| Crystal | Symmetry | Case | Method | Remark | Result | measured |
|---|---|---|---|---|---|---|
| Li4ZnCd3As4 | P-43m | at 6 GPa | GGA-PBE | - | electron effective mass m* 0.04 m_e | - |
| cubic Ti7Nb | No. 229 | - | GGA-PBEsol | - | near-Fermi-level density of states (DOS, window half-width ≈ 0.2 eV) 2.163 states/eV per atom | - |
| trigonal HfTi4Se10 | No. 164 | +1.5% (0001) biaxial strain | PBE+D3(BJ) | - | cell volume per atom 21.7 Å³/atom | - |
| tetragonal Y2TiAlO6 | No. 123 | - | RPBE | doubtful: it includes the strain energy of another functional's geometry | E_f -2.81 eV/atom | - |
| tetragonal BaPt2Se3 | No. 92 | - | SevenNet-l3i5 (machine-learned potential) | - | E_f -0.90 eV/atom | - |
| monoclinic HfSSe | No. 10 | - | PBE+D3(BJ) | without LO-TO splitting | ω_max(Γ) 310 cm-1 | - |
| monoclinic Zr4GeAs7 | No. 6 | - | r²SCAN | - | cell volume per atom 19.1 Å³/atom | - |
| 4H-SiC | No. 186 | initial space group P63mc | revPBE+D3(BJ) | doubtful: it includes the strain energy of another functional's geometry | E_f -0.35 eV/atom | formation enthalpy = -66.6 kJ/mol (4H) |